Calculations on the band of the rock of CH3 bonded to C (mixed with the rock of CH2 bonded to C and N; the highest in wavenumber of 3 such; one mode per cell) at the reacting site after the step O-H* + SiMe3(NEt2) → O-SiMe2(NEt2)* + CH4 on α-cristobalite SiO2(101) surface with 4.9 single silanol groups per nm² (1.6 nm² cell) with GGA-PBEsol (remark: not checked against measurements; the product may have lower forms) yield an infrared intensity (per cell, field normal to the surface) of 1.0 km/mol.